TeSO (No. 189) by r2SCAN+rVV10 => total magnetic moment per atom 0.00 Bohr magnetons per atom
Ti3AlO6 (No. 9) by r2SCAN meta-GGA => theoretical density 4.38 g/cc, energy relative to competing phases 51 meV/atom, cohesive energy (E_coh) 6.62 eV/atom
GeS4 (No. 14) by r2SCAN+rVV10 => calculated E_gap 2.53 eV
LuBa2O5 (No. 2) by r2SCAN meta-GGA => volume 17.3 Å3/atom
Ti3MgO4 (No. 146) by r2SCAN+U (remark: the magnetic order is undecided) => highest magnetic moment on any atom 0.67 Bohr magnetons, μ_0M_s 0.01 T, absolute spin polarisation at the Fermi level 23 %
Co2GeTe5 (C2/m) by r2SCAN+rVV10 (remark: the magnetic order is undecided) => total magnetic moment per atom 0.04 Bohr magnetons per atom
As2Po2Te (No. 166) by r2SCAN+rVV10 => heat of formation 0.05 eV/atom
PdGeS3 (No. 12) by rev-vdW-DF2 => heat of formation -0.38 eV/atom